Calculations on MoSSe (space group P-3m1) with LDA yield a formation energy of -0.99 eV/atom.

With PBE+U, we obtain for MnCaP2O7 (space group P-1) a formation energy of -2.92 eV/atom.

Calculations on Al$_{3}$InN$_{4}$ (space group P3m1) with PET-MAD-S 1.6 (machine-learned potential) yield a formation energy of -1.18 eV/atom.

Calculations on Ge$_{11}$C (space group P3m1) with r²SCAN yield a formation energy of 0.23 eV/atom.

With GGA-PBEsol, we obtain for K2CuBiI6 (space group Fm-3m) a formation energy of -0.91 eV/atom.

Calculations on NiPdCsF$_{5}$ (space group Imma) with PBE+U yield a formation energy of -2.26 eV/atom.

With PET-OMAD-S (machine-learned potential), we obtain for Hg2SnSe4 (space group I-4) a formation energy of -0.26 eV/atom.

With GGA-PBEsol, we obtain for In3GaPAs3 (space group Pmm2) a formation energy of -0.21 eV/atom.